First-principles data

With DFT-PBEsol, we obtain for a sheet of WMoSe4 (Pmmn) (2 layers) an EA of 3.9 eV.